* atomistic model 2 of the all-amorphous SiO2-on-InGaZnO4 stack, added F atom (bonded to 1 Ga at 1.86 Å and 1 Zn at 2.06 Å with an angle of 126°; 3.9 Å into the amorphous InGaZnO4 from the interface) at an O vacancy with added 2 F (charge 0; 2.9 Å into the amorphous InGaZnO4 from the interface) in a stack: PBEsol ΔSCF on HSE06 geometries (remark: atoms' shifts narrowly missed their lab check; one small model of the interface; includes a wider rearrangement of the stack) core-level F 1s binding energy (from the valence band maximum of amorphous InGaZnO4, calibrated to one measured line) 683.53 eV
* NH2/NH-terminated amorphous Si3N4 (4.3 NH2/nm², 4.3 NH/nm²), MoO2Cl2 adsorbed on a full inhibitor layer of pinacolborane (bound by HBpin + H* → BC6H12O2* + H2; 1.7 per nm²), less one molecule per cell,, 1.16 nm² cell: transition-state theory on HSE06-D3(BJ)//r2SCAN+rVV10 (remark: not checked against measurements; one patch of a glass that a learned potential made; the slab has a lower form; with estimated vibrations) Arrhenius activation energy of molecular desorption (400 °C) 1.74 eV, log10 of the rate constant of molecular desorption in s⁻¹ (250 °C) 0.8, log10 of the rate constant of molecular desorption in s⁻¹ (400 °C) 4.5, log10 of the rate constant of molecular desorption in s⁻¹ (550 °C) 6.9
* Ru(Me-amd)2(CO)2 adsorbed on Ru(10-15), Me-amd: N,N'-dimethylacetamidinate: RPBE//rev-vdW-DF2 (remark: the same calculation in rev-vdW-DF2 missed its lab check on binding energies; some starts fell apart, so it may be short-lived) harmonic free energy of adsorption at 10 Pa (200 °C) 0.15 eV, harmonic free energy of adsorption at 10 Pa (300 °C) 0.58 eV, harmonic free energy of adsorption at 10 Pa (400 °C) 1.01 eV
* amorphous indium-gallium oxide (3:1 In:Ga), O atom (bonded to 4 In and 1 Ga; 3.43 Å from the defect) at interstitial H (charge +1; as a hydroxyl; nearest metals In at 2.6 Å, In at 2.7 Å, In at 2.8 Å, Ga at 2.9 Å and In at 3.5 Å): LAK on r2SCAN geometries (remark: such values missed their lab check; a learned potential made the glass) quadrupole coupling C_Q of ¹⁷O 2.15 MHz
* F–Tl pair (neutral atoms, isolated), lowest electronic state found, positive if the Tl end is positive: scalar-relativistic r2SCAN dipole moment (0.6 Å apart) -1.56 D, dipole moment (0.7 Å apart) -1.53 D, dipole moment (0.8 Å apart) -1.37 D, dipole moment (0.9 Å apart) -1.18 D, dipole moment (1 Å apart) -1.09 D, dipole moment (1.1 Å apart) -3.46 D
* amorphous InGaZnO4 with a low mass density of 5.24 g cm⁻³, Ga atom (bonded to 4 O; 3.13 Å from the defect) at an O vacancy (charge 0; the missing O was bonded to 2 In and 1 Ga; nearest metals In at 2.4 Å, In at 2.5 Å, Ga at 3.1 Å, Ga at 3.4 Å and In at 3.5 Å): DFT (r2SCAN) (remark: not checked against measurements; a learned potential made the glass; with the core hole its sign may differ) initial-state Ga 1s binding-energy shift (relative to its element's mean in the defect-free film) 0.04 eV, initial-state Ga 1s binding-energy shift (relative to the same atom without the defect) 0.12 eV
* a free-standing (100) film of 6 cation layers cut from θ (C2/m) Al2O3, indexed on a 11.8 × 2.9 × 5.6 Å cell, 2×1 cell, with 2 NH3 taken up on each face per 33 Å² cell: r2SCAN+rVV10 (remark: not checked against measurements) surface stress along the cell's 5.81 Å edge (positive if tensile) 2.76 N/m, surface stress perpendicular to the cell's 5.81 Å edge (positive if tensile) 2.70 N/m, magnitude of the shear surface stress along the cell's 5.81 Å edge 0.12 N/m
* a shorted capacitor of polar (Pca21) Hf0.5Zr0.5O2 (001) between Ti-ended TiN(111) electrodes, 8 cation planes thick, ordered alloy, rock-salt TiN strained to fit the film, abrupt single-domain model, polarization counted from cubic fluorite, with 1/2 N added for each outermost cation at its top interface, polarized away from the top interface: LDA on r2SCAN+rVV10 geometries (remark: the same calculation in HSE06 missed its lab check; the film became distorted at an interface) electron barrier (interface that the polarization points away from) 0.96 eV, electron barrier (interface that the polarization points toward) 0.39 eV, hole barrier (interface that the polarization points away from) 3.00 eV, hole barrier (interface that the polarization points toward) 3.57 eV